one Cu atom on suspended single-layer 1H-WSe2 containing one W vacancy was studied in r2SCAN+rVV10 (remark: not checked against measurements; assumes that the spin changes freely; leaving the opening costs more), where its activation energy for passing through the sheet from above, starting from the landing site equals 0.08 eV and its ΔE‡ for upward passage through the sheet, relative to the landing site on the lower face equals 0.08 eV.

one Zr adatom on free-standing monolayer 1H-MoS2 with a 21.8° pentagon-heptagon tilt boundary containing Mo-Mo bonds was studied in rev-vdW-DF2 on r2SCAN+rVV10 geometries (remark: not checked against measurements; assumes that the spin changes freely; leaving the opening costs more), where its trans-sheet penetration energy barrier measured from the as-landed position equals 2.09 eV.

Within r2SCAN+rVV10, one Pb atom on suspended single-layer 1H-MoTe2 containing one Mo vacancy (remark: not checked against measurements; a trap on the path costs more to leave; leaving the opening costs more) is found to have a trans-sheet penetration energy barrier measured from the as-landed position of 1.02 eV.

Y adatom on free-standing O-doped 1H-MoTe2 monolayer (one upper-face Te replaced by O) was studied in rev-vdW-DF2 on r2SCAN+rVV10 geometries (remark: not checked against measurements; a trap on the path costs more to leave; from below, a trap on the path costs more to leave; assumes that the spin changes freely), where its activation energy for passing through the sheet from above, starting from the landing site equals 2.28 eV and its ΔE‡ for upward passage through the sheet, relative to the landing site on the lower face equals 0.55 eV.

Y adatom on free-standing O-doped 1H-MoSe2 monolayer (one upper-face Se replaced by O) was studied in r2SCAN+rVV10 (remark: not checked against measurements; from below, a trap on the path costs more to leave; assumes that the spin changes freely), where its activation energy for passing through the sheet from above, starting from the landing site equals 2.53 eV and its ΔE‡ for upward passage through the sheet, relative to the landing site on the lower face equals 1.24 eV.

Within HSE06-D3(BJ) on r2SCAN+rVV10 geometries, one H atom on free-standing monolayer 1H-WSe2 with two Se vacancies, one in each face and as close as they can be (remark: r2SCAN+rVV10 missed the one such barrier measured; only between two bound sites, not for getting free; partly strain, at r2SCAN+rVV10's lattice constant) is found to have an energy barrier from its landing spot through the sheet to the opposite side of 0.51 eV.

Within RPBE on r2SCAN+rVV10 geometries, one Sr atom on a free-standing octahedral (1T) PtSe2 monolayer missing one Se atom from its upper face (remark: not checked against measurements) is found to have an activation energy for passing through the sheet from above, starting from the landing site of 2.26 eV and a ΔE‡ for upward passage through the sheet, relative to the landing site on the lower face of 1.83 eV.

Within r2SCAN+rVV10, one Sc atom on a free-standing trigonal-prismatic (1H) MoSe2 monolayer with two adjacent Se top-bottom pairs missing (remark: not checked against measurements; a trap on the path costs more to leave; assumes that the spin changes freely; leaving the opening costs more) is found to have a trans-sheet penetration energy barrier measured from the as-landed position of 0.83 eV.

Within HSE06+rVV10 on r2SCAN+rVV10 geometries, one Li atom on free-standing monolayer 1H-MoS2 with one S vacancy in the top face, under 6% biaxial tensile strain (remark: not checked against measurements) is found to have an activation energy for passing through the sheet from above, starting from the landing site of 1.08 eV and a ΔE‡ for upward passage through the sheet, relative to the landing site on the lower face of 1.43 eV.

Ca adatom on free-standing O-doped 1H-WSe2 monolayer (one upper-face Se replaced by O) was studied in r2SCAN+rVV10 (remark: not checked against measurements; assumes that the spin changes freely), where its activation energy for passing through the sheet from above, starting from the landing site equals 4.59 eV and its ΔE‡ for upward passage through the sheet, relative to the landing site on the lower face equals 3.56 eV.

one Nb adatom on free-standing monolayer 1T-PtSe2 with one Pt vacancy was studied in RPBE on r2SCAN+rVV10 geometries (remark: not checked against measurements; may not be converged; a trap on the path costs more to leave; from below, a trap on the path costs more to leave), where its activation energy for passing through the sheet from above, starting from the landing site equals 0.34 eV and its ΔE‡ for upward passage through the sheet, relative to the landing site on the lower face equals 3.79 eV.

Within r2SCAN+rVV10, one Pt atom on free-standing monolayer 1H-MoS2 with one S vacancy in the upper face, at 4% biaxial tension (remark: not checked against measurements) is found to have an activation energy for passing through the sheet from above, starting from the landing site of 3.79 eV and a ΔE‡ for upward passage through the sheet, relative to the landing site on the lower face of 0.95 eV.

Within rev-vdW-DF2 on r2SCAN+rVV10 geometries, Ga adatom on free-standing O-doped 1H-WSe2 monolayer (one upper-face Se replaced by O) (remark: not checked against measurements) is found to have an activation energy for passing through the sheet from above, starting from the landing site of 3.96 eV and a ΔE‡ for upward passage through the sheet, relative to the landing site on the lower face of 3.51 eV.

one Hf atom on free-standing monolayer 1T-TiS2 with two S vacancies, one in each face and as close as they can be was studied in RPBE on r2SCAN+rVV10 geometries (remark: not checked against measurements; the empty opening is metastable; a trap on the path costs more to leave), where its trans-sheet penetration energy barrier measured from the as-landed position equals 0.45 eV.

Within RPBE on r2SCAN+rVV10 geometries, one strontium atom on an unsupported 1T-HfS2 monolayer with two sulfur vacancies, one on each side, at the closest possible distance (remark: not checked against measurements; assumes that the spin changes freely) is found to have a trans-sheet penetration energy barrier measured from the as-landed position of 1.91 eV.

Within HSE06+rVV10 on r2SCAN+rVV10 geometries, Zr adatom on free-standing O-doped 1H-MoTe2 monolayer (one upper-face Te replaced by O) (remark: not checked against measurements; a trap on the path costs more to leave; from below, a trap on the path costs more to leave; assumes that the spin changes freely) is found to have an activation energy for passing through the sheet from above, starting from the landing site of 2.47 eV and a ΔE‡ for upward passage through the sheet, relative to the landing site on the lower face of 0.40 eV.

one Cl atom on a free-standing trigonal prismatic (1H) WSe2 monolayer with one top-plane Se atom removed was studied in RPBE-D3(0) on r2SCAN+rVV10 geometries (remark: r2SCAN+rVV10 missed the one such barrier measured; bonds of the sheet break open; the atom probably desorbs more easily than it passes; partly strain, at r2SCAN+rVV10's lattice constant), where its top-to-bottom penetration barrier from the landing site equals 6.72 eV and its ΔE‡ for passage from below, landing-site reference equals 5.25 eV.